Computed values

Q: What does r2SCAN+rVV10 give for polar orthorhombic (Pca21) Hf0.75Zr0.25O2 with Sc on 12.5% of the cation sites and compensating vacancies on 3.12% of the O sites (at zero stress, single quasirandom Hf21Zr7Sc4O62 supercell without domain walls, tensor axes: 1 long axis, 3 along P (P = 0 in fluorite)) (remark: not checked against measurements; functionals disagree widely)?
A: The piezoelectric modulus d33 is -0.7 pm/V and the d33,f piezo coefficient of a clamped thin film (c-axis direction) is -1.25 pm/V.

Q: What does r2SCAN+rVV10 give for the etch step (*N)2Si(OH)2 + H3PO4(g) → (*N)Si(OH)2(OPO(OH)2)···*NH (H3PO4 adding across the Si-N back bond; once the site has reacted with 1 H2O; the site also has a dative bond to *NH2) on NH2/NH-terminated β-Si3N4(0001) (6.0 and 6.0 nm⁻², respectively) (1.50 nm² slab cell) (remark: a proton is already shared or passed in the adsorbed state)?
A: The zero-point correction to the adsorption energy before reaction is 0.05 eV.